Calculated properties

Task: estimate the transition-state theory on rev-vdW-DF2//r2SCAN+rVV10 result for the reaction Hf(OtBu)4 → Hf(OtBu)3* + OtBu* (Hf(OtBu)4 = tetrakis(tert-butoxo)hafnium) at a full inhibitor layer of bis(dimethylamino)dimethylsilane (bound by SiMe2(NMe2)2 → SiC6H17N2* + ½ H2; 1.9 per nm²), less one molecule per cell, on bare ruthenium(0001) (1.57 nm² surface unit cell, gas-phase pressure of 10 Pa) (remark: not checked against measurements; a product has no bond to the surface, and might desorb; the product can fall back, so it assumes a further step that takes 1 s; with estimated vibrations).
Answer: log10 of the site-normalised net rate (s⁻¹) at 150 °C, parallel reactions not considered -27.7, log10 of the site-normalised net rate (s⁻¹) at 250 °C, parallel reactions not considered -25.8 and log10 of the site-normalised net rate (s⁻¹) at 350 °C, parallel reactions not considered -24.5

Task: estimate the rev-vdW-DF2 with HSE06 band edges result for an interstitial Ni atom in cubic gallium(III) arsenide (chemical potentials referenced to the elemental phases) (remark: a lower state may be missing; not checked against measurements).
Answer: ΔHf (EF = E_VBM + Eg/2) 1.54 eV and stable charge state q at midgap EF 0.00 e

Task: estimate the transition-state theory on rev-vdW-DF2//r2SCAN+rVV10 result for the reaction pyrrole → C4H4N* + H* (by C-H scission) on bare copper(111) (0.88 nm² surface unit cell, gas-phase pressure of 10 Pa) (remark: this method missed its lab check on sticking probabilities; with estimated vibrations).
Answer: log10 k_fwd (k_fwd in s⁻¹, adsorbed reactant) at 250 °C 0.6

Task: estimate the r2SCAN-D4/SMD//B3LYP-D4 result for the aqueous silicon oxynitride etch step in which water breaks the Si-N bond of the model cluster Si(OSiH3)2(NH2)-NHSiH3 with the help of H3PO4 (3 additional explicit water molecules, 1 M etchant, associative mechanism) (remark: this method missed its lab check).
Answer: G_rel of the product complex (25 °C, reference: infinitely separated reactants) -35.8 kJ/mol

Q: What does RPBE ΔSCF on r2SCAN+rVV10 geometries give for a Co atom (bonded to 7 C, and to Si of the surface) of intact adsorbed CoCp(CO)2 on bare CoSi2(111), ending in a Si-Co-Si trilayer (coverage 0.91 per nm²) (remark: its lab check passed, but had no case like this; partly dissociated, with a bond stretched by over 18%; less sure for a transition metal in a compound)?
A: The Co 2p3/2 BE shift from the substrate signal is 0.98 eV.

Q: What does r2SCAN+rVV10 give for the band of the Si-O stretch of OH bonded to Si (mixed with the motion of the slab's own bonds; 2 modes per cell) at the reacting site after the step O-MoCl4* + H2O → O-MoCl3(OH)* + HCl (earlier: MoCl5 binds at O-H and loses Cl as HCl) on low-cristobalite SiO2(101) (single-silanol coverage: 4.9 nm⁻²) (1.6 nm² supercell) (remark: the product may have lower forms)?
A: The average length of the bonds undergoing the stretching vibration is 1.630 Å, the Cartesian force constant of the bonded pair projected onto the bond axis is 25.6 eV/Å² and the relative weight of the specified vibration in the band is 64 %.

Task: estimate the r2SCAN+rVV10 result for the reaction P=O + H2O → P(OH)-OH of one molecule with one P=O bond in B- and P-doped silica glass with B:P:Si = 3:2:14 (simulated as Si28B6P4O75) (attack on P with 4 O ligands, at one double bond of length 1.46 Å selected for a low TS, its O attached to 1 P) (remark: the glass is a bond-switching model).
Answer: computed HOMO–LUMO gap at Γ of the initial molecule-free cell 5.61 eV, computed band gap Eg of the simulation cell (Γ point, pre-reactive complex) 5.67 eV and computed HOMO–LUMO gap of the product cell at Γ 5.51 eV

Q: What does GGA-PBEsol give for the Σ89 (13 3 0)[001] symmetric tilt grain boundary in bcc W (remark: not checked against measurements)?
A: The separation energy is 5.85 J/m².

Q: What does HSE06 (partly with r2SCAN force constants) + T-matrix and Boltzmann transport give for Mg-site Ge in magnesia (space group No. 225) (neutral, defect concentration 1 × 10²⁰ cm⁻³) (remark: the same calculation in r2SCAN missed its lab check)?
A: The average inverse relaxation time for phonon-defect scattering at 2 THz (mass term only) is 0.46 ns⁻¹, the average inverse relaxation time for phonon-defect scattering at 3 THz (mass term only) is 3.6 ns⁻¹, the average inverse relaxation time for phonon-defect scattering at 4 THz (mass term only) is 24 ns⁻¹, the average inverse relaxation time for phonon-defect scattering at 6 THz (mass term only) is 160 ns⁻¹, the average inverse relaxation time for phonon-defect scattering at 8 THz (mass term only) is 34 ns⁻¹ and the average inverse relaxation time for phonon-defect scattering at 12 THz (mass term only) is 19 ns⁻¹.

Task: estimate the ωB97M-V//ωB97X-D3(BJ) result for the gas-phase dissociative electron attachment e⁻ + MgHEt → MgH + C2H5⁻ (remark: not checked against measurements).
Answer: thermochemical reaction threshold ΔE(0 K) 2.72 eV

Q: What does HSE give for Ta migration by the interstitial mechanism in diamond cubic Si (space group Fd-3m) (path: the lowest for long-range travel, charge 0) (remark: a change of spin could lower the barrier; the same calculation in r2SCAN missed its lab check)?
A: The lowest principal value of the elastic dipole difference, saddle point minus orientation-averaged ground state (positive = expansive) is 4.3 eV, the second-largest eigenvalue of the migration dipole tensor P_sad − ⟨Pgs⟩, ground state averaged over its orientations, positive sign for dilation is 7.9 eV and the maximum eigenvalue of the elastic dipole difference P_saddle − ⟨Pgs⟩, with ⟨ ⟩ the average over orientations (positive = expansive) is 14.1 eV.

Task: estimate the GGA-PBEsol result for the Si vacancy on the Si-terminated C40-NbSi2(10-12) surface (bulk-truncated surface, most stable termination) (remark: not checked against measurements; this ideal face wouldn't be stable in equilibrium).
Answer: effective energy of formation at 300 °C with respect to the bulk stoichiometric crystal 0.79 eV

Task: estimate the CCSD(T)//ωB97X-D3(BJ) result for the gas-phase dissociation Bi(NH2)3 → Bi(NH2)2 + NH2 (remark: not checked against measurements).
Answer: bond dissociation energy D_0 2.50 eV

Task: estimate the HSE06 (partly with r2SCAN force constants) + T-matrix and Boltzmann transport result for Y on Zn's site in ZnInGaO4 (space group R3m) (ordered model, charge +1, no free-carrier scattering, 1e20 defects/cm³) (remark: the same calculation in r2SCAN missed its lab check on dopants that give free carriers; the real, disordered material conducts heat much less well).
Answer: average inverse relaxation time for phonon-defect scattering at 0.5 THz (mass term only) 0.00063 ns⁻¹, average inverse relaxation time for phonon-defect scattering at 1 THz (mass term only) 0.011 ns⁻¹, average inverse relaxation time for phonon-defect scattering at 1.5 THz (mass term only) 0.067 ns⁻¹, average inverse relaxation time for phonon-defect scattering at 2 THz (mass term only) 0.31 ns⁻¹, average inverse relaxation time for phonon-defect scattering at 3 THz (mass term only) 4.4 ns⁻¹ and average inverse relaxation time for phonon-defect scattering at 4 THz (mass term only) 14 ns⁻¹

Task: estimate the r²SCAN result for a Si dangling bond (backed by two Si and one O) near the interface of Al-doped HfO2/SiO2 on Si(001) (0.6 Å into the Si from interface 1, the upper (001) face of Si against SiO2) (remark: one site in one model; shallow levels aren't counted).
Answer: stable defect charge at EF − EV = 0, with EV that of Si 1 e and charge state of lowest formation energy at the Si conduction band minimum 0.00 e

Q: What does RPBE//rev-vdW-DF2 give for the reaction SiFN(CH3)2* → N(CH3)2* + SiF* on Si-terminated TaSi2(10-12) (remark: not checked against measurements)?
A: The reaction energy for separately adsorbed reactants and products is -0.16 eV.

Q: What does RPBE//rev-vdW-DF2 give for bond scission in CH3C(CH2)N* yielding CH3C(CH)N* + H* on hexagonal MoSi2(10-11) terminated by Si atoms?
A: The intrinsic activation energy of the surface step, from the adsorbed reactant is 1.15 eV.

Q: What does GGA-PBEsol give for Pd5AgP (space group P4/mmm) (r2SCAN structure)?
A: The ρλ along the a axis at constant λ is 11.9 ×10⁻¹⁶ Ω m², the ρλ along the c axis at constant λ is 13.4 ×10⁻¹⁶ Ω m² and the ρλ product (constant mean free path, from the direction-averaged conductivity) is 12.4 ×10⁻¹⁶ Ω m².

Q: What does r2SCAN + harmonic transition-state theory give for regular Hf-O bonding site near the all-amorphous interface of HfO2 on InGa3Zn2O8 (1.6 Å into the amorphous HfO2 from interface 2, total charge 0, reaction: Hf-O + H2 → Hf-H + H-O) (remark: one path at one site in one model; only H's modes are counted, with one too many at the saddle; no tunnelling; not checked against measurements)?
A: The kf,H/kf,D at 125 °C is 1.5, the kf,H/kf,D at 400 °C is 1.4, the H/D KIE for the reverse step at 125 °C is 2.1 and the H/D KIE for the reverse step at 400 °C is 1.5.

Task: estimate the r²SCAN result for interstitial O near the a-HfO2/a-InGaZnO4 interface (distance to interface 1 = 3.9 Å, in a-HfO2, local coordination 3 Hf + 1 O at q = +2, 3 Hf at q = -2) (remark: one site in one model; a metastable level in HSE06; the glass itself may hold the carrier; includes a wider rearrangement of the stack; the defect moves or rebonds away from this site; not converged with the cell's size; its depth differs with its charge; the same calculation in HSE06 missed its lab check).
Answer: thermodynamic transition level ε(0/-2) relative to the valence band maximum of amorphous InGaZnO4 1.11 eV and thermodynamic transition level ε(-1/-2) relative to the valence band maximum of amorphous InGaZnO4 0.48 eV

Task: estimate the r²SCAN result for an interstitial H atom complexed with O-site C in hafnia (space group No. 29) (charge -1, at a 4-fold site of O, C1 symmetry, local vibrational mode: the 2nd highest of 3, a bend or wag of H across its bond to C).
Answer: harmonic vibrational wavenumber 1024 cm-1

Task: estimate the harmonic transition-state theory on optB88-vdW//rev-vdW-DF2 result for cyclo[CCCHCHCHCH]* → CCHCHCHCHC* on Rh(111) (remark: the same calculation in rev-vdW-DF2 missed its lab check on barriers; the barrier may be too low, as DFT didn't follow the whole path).
Answer: log10(k1/s⁻¹), forward step, T = 200 °C 4.8, log10(k1/s⁻¹), forward step, T = 300 °C 6.3, log10(k1/s⁻¹), forward step, T = 400 °C 7.3 and log₁₀ of the backward rate constant kb (s⁻¹) at 300 °C 3.9

Q: What does HSE give for an interstitial Mg atom in c-boron nitride (in the q = +2 charge state) (remark: from a small supercell, whose images affect the defect strongly)?
A: The radial distance R of the 4 nearest B atoms from Mg is 1.80 Å, the k_stretch(Mg–B) for the 4 nearest B atoms is 23.6 eV/Å², the radial distance R of the 6 nearest N atoms from Mg is 1.87 Å and the k_stretch(Mg–N) for the 6 nearest N atoms is 13.4 eV/Å².

Q: What does PBEsol ΔSCF on HSE06 geometries give for a P atom (bonded to 4 Ga at 2.36 to 2.37 Å; 6.8 Å into the GaP from the interface) in a stack of pseudomorphic GaP layer on the Si(001) substrate (remark: atoms' shifts narrowly missed their lab check; one small model of the interface)?
A: The P 2p binding energy shift relative to the average inside the GaP layer is 0.00 eV, the P 2p BE shift due to initial-state effects, relative to the average BE inside the GaP is 0.00 eV and the final-state part of the P 2p CLS (vs. GaP interior mean) is 0.00 eV.